1. gallium(III) oxide (space group C2/m, no. 12), cleavage along a (100) plane decorated with H interstitials, β-Ga2O3 prototype (b shortest, a longest, β = 104°), H density 5.64 per nm² = 1 per in-plane primitive cell, neutral cell, interplanar spacing at the cut 1.83 Å, symmetric O termination: DFT (r2SCAN) traction at a rigid opening displacement of 0.25 Å 8.88 GPa, traction at a rigid opening displacement of 0.34 Å 9.02 GPa, traction at a rigid opening displacement of 0.45 Å 8.94 GPa, traction at a rigid opening displacement of 0.65 Å 7.70 GPa, traction at a rigid opening displacement of 0.9 Å 5.92 GPa, traction at a rigid opening displacement of 1.4 Å 3.43 GPa
2. rutile SnO2 (space group P42/mnm), Co on Sn's site, neutral, 1 unpaired electron, 1e20 defects/cm³: r2SCAN + T-matrix and Boltzmann transport (remark: this method missed its lab check; leaves out scattering by the defect's spin or reorientation) ⟨τ$_{ph}$-def⁻¹⟩ at 1.5 THz (IFC perturbation only) 0.25 ns⁻¹, ⟨τ$_{ph}$-def⁻¹⟩ at 2 THz (IFC perturbation only) 0.88 ns⁻¹, ⟨τ$_{ph}$-def⁻¹⟩ at 3 THz (IFC perturbation only) 16 ns⁻¹, ⟨τ$_{ph}$-def⁻¹⟩ at 4 THz (IFC perturbation only) 47 ns⁻¹, ⟨τ$_{ph}$-def⁻¹⟩ at 6 THz (IFC perturbation only) 49 ns⁻¹, ⟨τ$_{ph}$-def⁻¹⟩ at 8 THz (IFC perturbation only) 83 ns⁻¹
3. the gas-phase ligand exchange InF3 + BBr3 → InBrF2 + BBr2F: CCSD(T)//ωB97X-D3(BJ) (remark: not checked against measurements) 298 K reaction enthalpy -147.8 kJ/mol
4. monoclinic HfO2 (space group P21/c), W on Hf's site next to a vacancy of O, on the O site with 3 Hf neighbours at a mean 2.08 Å, net spin 1 μB at charge +3 and 2 μB at charge +2: HSE06 + one-dimensional multiphonon theory (remark: the spin is unsure; the pair isn't bound at some charges; other routes probably dominate; such values missed their lab check badly, and real capture can be far faster) direct non-radiative multiphonon capture cross-section for electrons at 300 K, defect initially in charge state +3 1.5e-20 cm², direct non-radiative multiphonon capture cross-section for electrons at 150 K, defect initially in charge state +3 2.9e-21 cm², direct non-radiative multiphonon capture cross-section for electrons at 450 K, defect initially in charge state +3 1.2e-19 cm², nonradiative electron capture coefficient at 300 K, direct multiphonon emission, for a center initially in charge state +3 1.4e-13 cm³/s, thermal activation energy of σ$_{n}$ near 300 K, electron capture at q = +3 0.11 eV
5. reaction Ru(cymene)(chd)* → Ru(cymene)* + chd* on Ru(0001) precovered with 5.7 NH per nm², 1.59 nm² cell, chd: 1,3-cyclohexadiene, cymene: p-cymene: harmonic transition-state theory on r2SCAN+rVV10//rev-vdW-DF2 (remark: the same calculation in rev-vdW-DF2 missed its lab check on clean surfaces' barriers; the barrier may be too high, as the path starts above the reactants' lowest state; may be too fast, as any rise to the separated fragments isn't counted) log10 k$_{fwd}$ (s⁻¹) at 200 °C -12.1, log10 k$_{fwd}$ (s⁻¹) at 300 °C -7.8, log10 k$_{fwd}$ (s⁻¹) at 400 °C -4.8, log10(reaction probability per collision from the gas) at 300 °C, site blocking by the layer ignored -14.0
6. decomposition of AlH(CH$_{3}$)$_{2}$* to AlH(CH$_{3}$)* + CH$_{3}$* on Al-terminated Al$_{3}$Ti(110) with an overlayer of 17.1 Al atoms nm⁻², slab cell with a surface area of 1.4 nm²: harmonic transition-state theory on rev-vdW-DF2 (remark: this method missed its lab check on clean surfaces' barriers; the barrier may be too high, as the path starts above the reactants' lowest state) log10 k$_{fwd}$ (s⁻¹) at 200 °C 8.3, log10 k$_{fwd}$ (s⁻¹) at 300 °C 8.9, log10 k$_{fwd}$ (s⁻¹) at 400 °C 9.4, log10 of the site-normalized backward rate constant in s⁻¹ at unit coverages, 300 °C 9.9, common logarithm of the reaction probability per molecule striking the surface from the gas at 300 °C 0.0
7. α-quartz SiO2 (space group P3221), Hf on Si's site next to interstitial O, charge +2, spin 1, about C1 symmetry, nucleus: O with 1 O at 1.22 Å, part of the defect and with the most spin: hybrid DFT (HSE06) isotropic part of the ¹⁷O hyperfine tensor -39.4 MHz, anisotropic part b of the ¹⁷O hyperfine interaction (A∥ = a$_{iso}$ + 2b) 56.1 MHz, electric quadrupole interaction constant eQV_zz/h of O-17 -8.03 MHz, quadrupole asymmetry parameter 0.40, ∫(ρ↑ − ρ↓) dV over the atom's Voronoi cell 1.175 electrons, s-orbital spin population in the atom's PAW sphere 0.016 electrons
8. ScAl7N8 (space group Cm), interstitial Mn, an ordered alloy: r2SCAN with HSE06 band edges (remark: a lower state may be missing; such peaks were too low in GaN) peak photon energy emitted if hole capture by the +1 charge state is radiative 2.51 eV
9. boron carbide (space group Cm, no. 8), substitutional bismuth on the carbon site, substitutional site 2a, coordination number 6 with B ligands, mean bond length at the site 1.74 Å: DD-RSH-CAM (remark: spin-orbit coupling matters here, and is left out; this method missed its lab check) (1+/1-) thermodynamic transition level above the valence band edge 2.94 eV, (1+/1-) thermodynamic transition level below the conduction band edge 1.07 eV
10. amorphous GaZnO_x (Ga/Zn = 5/1), Zn atom (neighbours O at 1.93, 1.95 and 1.97 Å; H at 1.64 Å; nearest metal Ga at 2.92 Å; 1.64 Å from the defect) at an O vacancy with one H 2.2 Å away (charge -1; as H on metal; the missing O was bonded to 2 Ga and 1 Zn; the metals nearest to the vacant site are Ga at 1.4 Å, Ga at 1.6 Å, Zn at 2.4 Å, Ga at 2.7 Å and Zn at 3.1 Å): DFT (r2SCAN) (remark: not checked against measurements; a learned potential made the glass; metals trap two of the electrons; without the cell's charged background, about 0.2 eV higher per unit of positive charge; with the core hole its sign may differ) initial-state chemical shift of the Zn 1s binding energy from its mean in the defect-free film 0.21 eV, initial-state Zn 1s core-level binding energy shift relative to the same atom in the defect-free structure -0.48 eV
11. aqueous Si-Si bond cleavage of SiH-Si by HF$_{2}$⁻ plus NH$_{4}$⁺, ten-atom silicon cage capped with H, corner site, as on the (111) face (cluster model), associative mechanism, 3 additional explicit waters, preformed etchant complex at 1 mol/L: ωB97M-V/SMD//B3LYP-D4 (remark: this method missed its lab check) G(reactant complex) − G(separated reactants) at 25 °C 29.8 kJ/mol, G(TS1) − ΣG(isolated reactants) at 25 °C (Si–F bond formation and 2 H transfers) 76.7 kJ/mol, Gibbs energy change from the separated reactants to the first intermediate (adduct) at 25 °C 68.6 kJ/mol, free energy of intermediate 2, with the bond cleaved and a new group on the centre, relative to the isolated reactants at 25 °C 104.2 kJ/mol, G$_{rel}$ of the 3rd TS (2 H transfers, T = 25 °C, separated reactants as reference) 112.6 kJ/mol, relative free energy of the product complex (PC) at 25 °C, with the sum of the isolated reactants set to zero -41.6 kJ/mol
12. h-boron nitride (space group P6$_{3}$/mmc, no. 194), boron vacancy, total magnetic moment 1 μB for q = 0 and 2 μB for q = -1: DD-r2SCAN (remark: may be a broken-symmetry spin state; from an extrapolated curve; such barriers missed their lab check, and real ones can be far lower) hole capture barrier E$_{b}$ (classical, CCD, initial charge state q = -1) 2.23 eV